Simulation summary

1. Co8In [I4/mmm]: GGA-PBEsol stiffness matrix element C13 162.4 GPa, stiffness matrix element C33 281.7 GPa, stiffness matrix element C44 130.8 GPa, largest atomic spin magnetic moment 1.555 μ_B, ν_H 0.307, aggregate compressional wave velocity V_P 5.811 km/s